Calculated properties

| crystal | symmetry | theory | result | lab value |
|---|---|---|---|---|
| Al5Sb3Te3 | Cm | the study of doping limits (r²SCAN+rVV10, against HSE06's band edges) | p-type pinning energy relative to the VBM 0.71 eV; n-type doping limit below the CBM 0.39 eV; doping limit (lesser of n-type and p-type) 0.39 eV | - |
| Ni2Si3 | P63/mmc, hexagonal | r2SCAN | bulk modulus B0 172 GPa | - |
| Rh2O3(II)-type In2O3 | - | HSE06 | theoretical minimum vertical gap between the valence and conduction bands 2.48 eV | In2O3 (Ia-3): optical gap 3.7 eV |
| SnSCNF | Pnma, orthorhombic | r²SCAN+rVV10 | rigidity modulus 8 GPa; Young's modulus 22 GPa | - |